{"formula": "alpha-Al2O3", "case": "interstitial ruthenium atom (Ru_i), charge +2", "xc": "r2SCAN", "remark": "such values missed their lab check", "initial-state O 1s core-level binding-energy shift relative to the perfect crystal, averaged over 6 atoms 2.0 Å from the defect center [eV]": 1.73, "O 1s E_B(defective) − E_B(pristine) in the initial-state picture for an atom 3.3 Å from the defect centre [eV]": 0.81}
{"formula": "the gas-phase reaction As(NEt2)3 + NH3 → As(NH2)(NEt2)2 + HNEt2", "xc": "transition-state theory on r2SCAN-D4//PBE0-D3(BJ)", "remark": "not checked against measurements; the barrier from the reactants' complex may be much higher", "log10 of the rate per molecule in s⁻¹ at a co-reactant partial pressure of 100 Pa and 200 °C": -11.5, "log10 of the rate per molecule in s⁻¹ at a co-reactant partial pressure of 100 Pa and 300 °C": -9.1, "log10 of the rate per molecule in s⁻¹ at a co-reactant partial pressure of 100 Pa and 400 °C": -7.4}
{"formula": "pristine W(110)", "case": "MoCl5 adsorbed on a full inhibitor layer of butanethiol (bound by BuSH → C4H9* + S* + ½ H2; 2.7 per nm²), 1.48 nm² cell", "xc": "rev-vdW-DF2//r2SCAN+rVV10", "remark": "not checked against measurements; the inhibitors move aside, over an unknown barrier", "adsorption energy for molecular (undissociated) adsorption, negative if favorable [eV]": -4.25}
{"formula": "zinc-blende BP", "case": "carbon on the boron site (C_B), charge +1, no free-carrier scattering", "xc": "PBEsol (partly with r2SCAN force constants) + T-matrix and Boltzmann transport", "remark": "the same calculation in r2SCAN missed its lab check on dopants that give free carriers", "defect concentration for a 10% reduction in lattice thermal conductivity at 300 K [per cm³]": 1.9e+20}
{"formula": "the transition state of the gas-phase reaction Ru(C2H5)Cp(CO)2 + Si(NH2)4 → Ru(NHSi(NH2)3)(C2H5)(CO)2 + CpH", "case": "singlet path; second reactant: a molecular model of an amino group; surface modeled: silicon nitride", "xc": "ωB97X-D3(BJ)", "remark": "another of the model's groups binds in the highest saddle, which may lie too low", "unsigned imaginary frequency ν_i [cm⁻¹]": 1178, "d(Ru–N) of the additional bond between the reactants [Å]": 2.18, "Ru-N Mayer bond order (extra bond between the reactants)": 0.39, "sum of Hirshfeld charges on the atoms of the first reactant [e]": -0.08}
{"formula": "restructured amorphous Si3N4 surface bearing NH2 and NH following exchange of 0.9 NH2 per nm² for chlorine", "case": "reaction NH2(surface) + 1/2 Cl2(g) → Cl(surface) + 1/2 N2(g) + H2(g), 1.16 nm² cell", "xc": "r2SCAN+rVV10", "remark": "not checked against measurements; its edge-sharing tetrahedra may be unusually reactive; one patch of a glass that a learned potential made", "mean energy of reaction for building up this coverage from zero [eV]": -0.54}
{"formula": "tetragonal BaTiO3", "sg": "P4mm", "case": "silicon on the oxygen site (Si_O), on the 1b site with 2 Ti neighbours at a mean 2.05 Å", "xc": "HSE06", "remark": "the perfect host is probably unstable at 0 K; a further charge may be stable", "most positive thermodynamically stable charge state [e]": 4, "lowest stable defect charge state [e]": 0.00}
{"formula": "Au(111) with a terrace F coverage of 0.9 nm⁻²", "case": "etch step *Au + *F → AuF(g) (the Au is an adatom, and takes F from the terrace), 1.16 nm² cell", "xc": "r2SCAN+rVV10", "remark": "not checked against measurements", "ΔE to the separated products [eV]": 2.73, "reaction energy with the products still adsorbed [eV]": -0.09, "desorption energy of the gaseous reaction product [eV]": 2.82, "E(adsorbed product, lowest form found) − E(reactant state) [eV]": -0.25, "desorption energy of the gaseous product relative to its most stable adsorbed state found [eV]": 2.97}
{"formula": "Sn(NMe2)4 adsorbed on a free monolayer of MoS2", "case": "coverage 0.72 per nm², intact", "xc": "r2SCAN+rVV10", "remark": "not checked against measurements", "adsorption energy, negative when adsorption is favourable [eV]": -0.75}
{"formula": "initially bare (010) surface of α-MoO3 after O → 2 F exchange at 7.0 O sites per nm²", "case": "1.29 nm² cell", "xc": "RPBE//r2SCAN+rVV10", "remark": "a rebuilt layer, which a real surface needn't reach; the slab may be too thin", "ΔV_vac relative to the unmodified surface, referenced to the bulk-like potential in the slab interior [eV]": -1.71}
{"formula": "pristine Cu(111)", "case": "reaction EtOH → OEt* + H* (by O-H scission; EtOH = ethanol), 0.88 nm² cell", "xc": "r2SCAN+rVV10", "d_TS(O–H) of the bond cleaved in the reaction [Å]": 1.39, "lower bound on the imaginary frequency of the transition state [cm⁻¹]": 1316, "ZPE correction to the transition-state energy, relative to the separated reactants [eV]": -0.20}
{"formula": "Al2O3 (amorphous) on (001) SnO", "case": "Al atom (bonded to 5 O at 1.81 to 2.12 Å; 3.0 Å into the amorphous Al2O3 from the interface) in a stack", "xc": "r2SCAN ΔSCF on HSE06+D3(BJ) geometries", "remark": "atoms' shifts narrowly missed their lab check; one small model of the interface; the frozen core made Al's shifts 12% off in test molecules", "Al 2p core-level shift with respect to the mean binding energy in the a-Al2O3 interior [eV]": -0.03}
{"formula": "P42/nmc tetragonal ZrO2 containing 37.5% titanium on the metal sites", "case": "stress-free, one quasi-random Zr20Ti12O64 cell", "xc": "HSE06 on r2SCAN+rVV10 geometries", "remark": "not checked against measurements; the tetragonal cell is distorted, and is tetragonal only on average", "calculated band gap (counting any defect levels) [eV]": 4.55}
{"formula": "amorphous In-Ga oxide (In:Ga = 1:1)", "case": "O atom (neighbours Ga at 1.92 Å (which has 5 O), In at 2.15 Å (6 O), In at 2.22 Å (6 O), In at 2.28 Å (6 O)), defect-free, quenched sample 1, 1 eV broadening, energy scale calibrated to ZnO's measured peak", "xc": "r2SCAN with half a core hole", "remark": "not checked against measurements; a learned potential made the glass", "O K-edge XAS peak cross-section (1st of 3 peaks) [Mb]": 0.84, "oxygen K-edge photoabsorption cross section at peak 2 of 3 [Mb]": 0.82, "O K-edge absorption cross section at the 3rd of 3 peaks [Mb]": 1.14}
{"formula": "zinc-blende InAs", "case": "interstitial copper atom (Cu_i), charge +1, no free-carrier scattering, 1e20 defects/cm³", "xc": "HSE06 (partly with r2SCAN force constants) + T-matrix and Boltzmann transport", "remark": "the same calculation in r2SCAN missed its lab check on dopants that give free carriers; the defect's scattering is probably a little low; rough, as an atom is too loosely held to be harmonic", "average inverse phonon lifetime due to defects at 0.5 THz [ns⁻¹]": 8.3, "average inverse phonon lifetime due to defects at 1 THz [ns⁻¹]": 2.3, "average inverse phonon lifetime due to defects at 1.5 THz [ns⁻¹]": 37, "average inverse phonon lifetime due to defects at 2 THz [ns⁻¹]": 37}
{"formula": "one Sb atom filling a monovacancy 0.7 Å beneath the Ru(10-10) surface", "case": "Sb relaxes off the site", "xc": "rev-vdW-DF2", "height of the antimony atom over the uppermost atoms of the pristine surface [Å]": 0.83, "Sb displacement from the ideal lattice site [Å]": 1.51, "nearest Sb–Ru separation [Å]": 2.70, "AIM atomic charge q_Sb [e]": 0.17, "maximum host-atom displacement [Å]": 0.04}
{"formula": "the reaction Ir(EtCp)(CO)2* → Ir(EtCp)(CO)* + CO* on Ir(111)", "xc": "harmonic transition-state theory on r2SCAN+rVV10//rev-vdW-DF2", "remark": "the same calculation in rev-vdW-DF2 missed its lab check on barriers", "log₁₀ of the forward rate constant k_f (s⁻¹) at 200 °C": 10.7, "log₁₀ of the forward rate constant k_f (s⁻¹) at 300 °C": 11.1, "log₁₀ of the forward rate constant k_f (s⁻¹) at 400 °C": 11.4, "log10 of the reverse rate constant in s⁻¹ at 300 °C, per site at unit coverages": 4.9, "log₁₀ of the surface reaction probability per collision from the gas phase at 300 °C": 0.0}
{"formula": "Ag", "sg": "Fm-3m", "case": "impurity-diffusion jump of one molybdenum atom into a neighboring silver vacancy, 2.9 Å jump with fractional vector 0, 0.5, 0.5", "xc": "RPBE + a wind-force scattering model", "remark": "the same calculation in r2SCAN missed its lab check; the functionals differ widely; not relaxed in its magnetic state", "electron-wind parameter K = ρZ_wind for I ∥ jump vector, counted negative when the wind drives the atom along the electron flow [uOhm cm]": -343}
{"formula": "amorphous Ga-Zn-O with Ga:Zn = 5:1", "case": "Zn atom (neighbours O at 1.90, 1.93, 2.00 and 2.09 Å; nearest metal Ga at 2.85 Å; 5.06 Å from the defect) at an O vacancy (charge +1; the missing O was bonded to 2 Ga and 1 Zn; nearest metals Ga at 1.7 Å, Ga at 2.5 Å, Zn at 2.8 Å, Ga at 3.4 Å and Ga at 3.6 Å)", "xc": "HSE06 on r2SCAN geometries", "remark": "a learned potential made the glass; it may ionize in a larger cell; this form is never the stable one in HSE06", "atomic s spin population ρ_s in the PAW sphere [electrons]": 0.005, "p-projected spin density integrated over the atomic PAW sphere [electrons]": 0.002, "d-projected spin population within the atomic PAW sphere [electrons]": 0.000}
{"formula": "ordered Ge0.25Si0.75", "sg": "P-4m2", "case": "yttrium on the silicon site (Y_Si), an ordered alloy, on the 2g site with 2 Si + 2 Ge neighbours at a mean 2.38 Å", "xc": "DD-RSH-CAM", "remark": "this method missed its lab check", "most positive thermodynamically stable charge state [e]": 1, "lowest stable defect charge state [e]": -1}
{"formula": "hexagonal GaN (P63mc) with Mg substituting for 6.25% of the Ga atoms (2.7×10²¹ cm⁻³)", "case": "periodic array of neutral dopants, at the undoped r2SCAN lattice, no spin-orbit coupling", "xc": "LAK on r2SCAN geometries", "remark": "the same calculation in HSE06 missed its lab check", "shift of the absorption onset to higher energy on adding as many holes to the rigid bands of the undoped host [eV]": 0.480, "plasma effective mass of holes (undoped host, rigid bands, same carrier density) [m_0]": 1.45, "unscreened plasma frequency ħω_p (rigid-band model of the undoped host, same hole density) [eV]": 1.61}
{"formula": "scission of CHNH* into HCN* and H* on the (100) face of the δ phase of Ni2Si terminated by Ni (axes b < a < c)", "xc": "harmonic transition-state theory on r2SCAN+rVV10//rev-vdW-DF2", "remark": "the same calculation in rev-vdW-DF2 missed its lab check on barriers", "log₁₀ of the forward rate constant k_f (s⁻¹) at 200 °C": 0.2, "log₁₀ of the forward rate constant k_f (s⁻¹) at 300 °C": 2.5, "log₁₀ of the forward rate constant k_f (s⁻¹) at 400 °C": 4.2, "log10 of the reverse rate constant in s⁻¹ at 300 °C, per site at unit coverages": 4.0}
{"formula": "alpha-quartz GeO2", "sg": "P3121", "case": "ruthenium on the germanium site (Ru_Ge)", "xc": "r2SCAN with HSE06 band edges", "remark": "less sure for a partly filled d or f shell; the host's gap may be too narrow", "(+2/+1) defect level above the top of the valence band [eV]": 1.67, "(+2/+1) defect level below the bottom of the conduction band [eV]": 3.81, "(+1/0) defect level above the top of the valence band [eV]": 2.97, "(+1/0) defect level below the bottom of the conduction band [eV]": 2.51}
{"formula": "amorphous In-Ga-Zn-O (In:Ga:Zn = 5:1:3)", "case": "metal atom (of those within 4 Å) whose 1s level changes most at an O vacancy (charge +2)", "xc": "HSE06 on r2SCAN geometries", "remark": "such values missed their lab check; a learned potential made the glass; most sites include a lasting rearrangement of the glass", "magnitude of the ⁶⁷Zn quadrupole coupling constant C_Q, averaged over 6 sites where the metal is Zn [MHz]": 46.6, "smallest magnitude of C_Q = e²qQ/h for ⁶⁷Zn among 6 sites where the species is Zn [MHz]": 19.2, "max abs(C_Q) of ⁶⁷Zn over 6 sites where the atom is Zn [MHz]": 56.5, "site-to-site variation in the absolute ⁶⁷Zn quadrupole coupling constant C_Q (1σ, 6 zinc sites) [MHz]": 13.8}
{"formula": "adlayer of HfCp on Hf/N-terminated HfN(100)", "case": "1.03 nm² cell", "xc": "RPBE//rev-vdW-DF2", "remark": "not checked against measurements; lies above a mixture of thinner and denser layers in rev-vdW-DF2", "ΔE_f per adsorbate at 1.9 nm^-2 vs. Hf(s), CH4(g), H2(g), mean [eV]": 6.12, "ΔE_f per adsorbate at 2.9 nm^-2 vs. Hf(s), CH4(g), H2(g), mean [eV]": 5.93}
{"formula": "tetragonal (P42/nmc) ZrO2 with Be on 3.12% of the cation sites and compensating vacancies on 1.56% of the O sites", "case": "stress-free, one quasi-random Zr31BeO63 cell", "xc": "r2SCAN+rVV10", "remark": "this method missed its lab check", "ΔE relative to the polar Pca2_1 phase [meV per formula unit]": -4.7}
{"formula": "gas-phase reaction SnCl2(PMe3) → SnCl2 + PMe3", "xc": "r2SCAN-D4//PBE0-D3(BJ)", "remark": "not checked against measurements", "reaction enthalpy for bond cleavage at 298 K [kJ mol⁻¹]": 111.7}
{"formula": "gaseous InCl2", "xc": "ωB97M-V//ωB97X-D3(BJ)", "spin multiplicity M of the ground electronic state": 2}
{"formula": "YRhSn intermetallic", "sg": "P-62m", "case": "r2SCAN structure", "xc": "HSE06 + Boltzmann transport with a constant mean free path", "remark": "not checked against measurements", "orbital magnetoresistance with the field perpendicular to the current (three-axis average, field × mean free path = 100 T nm) [%]": 1.5, "orbital magnetoresistance with the field perpendicular to the current (three-axis average, field × mean free path = 1000 T nm) [%]": 36, "longitudinal orbital magnetoresistance Δρ/ρ at Bℓ = 100 T nm, averaged over three axes [%]": 0.56, "longitudinal orbital magnetoresistance Δρ/ρ at Bℓ = 1000 T nm, averaged over three axes [%]": 11}
{"formula": "gas-phase dissociative ionization e⁻ + Zr(CF3)(OMe)3 → Zr(OMe)3⁺ + CF3 + 2 e⁻", "xc": "PBE0-D3(BJ)//ωB97X-D3(BJ)", "remark": "not checked against measurements", "thermodynamic threshold energy at 0 K [eV]": 8.95}
{"formula": "amorphous InGaZnO4 quenched at 3 K/ps", "case": "Ga atom (bonded to 4 O; 3.39 Å from the defect) at an O vacancy (charge +2; the missing O was bonded to 2 In, 1 Ga and 1 Zn; nearest metals In at 2.4 Å, In at 2.5 Å, Zn at 2.5 Å, Ga at 2.9 Å and Ga at 3.4 Å)", "xc": "r2SCAN", "remark": "not checked against measurements; a learned potential made the glass; without the cell's charged background, about 0.2 eV higher per unit of positive charge; with the core hole its sign may differ", "initial-state Ga 1s core-level binding energy shift relative to the Ga average in the defect-free film [eV]": 0.03, "Ga 1s binding energy shift in the initial-state approximation, relative to the same atom without the defect [eV]": 0.03}
{"formula": "acetic acid adsorbed on Si(110), with one H on each top Si atom", "case": "coverage 0.80 per nm², intact", "xc": "rev-vdW-DF2//r2SCAN+rVV10", "remark": "not checked against measurements; at best metastable, as a reacted form is lower in r2SCAN+rVV10", "adsorption energy, negative when adsorption is favourable [eV]": -0.24}